PET-OMAD-S (machine-learned potential) run on ZnPtHfSc [P4mm, No. 99] finished: formation energy = -0.71 eV atom⁻¹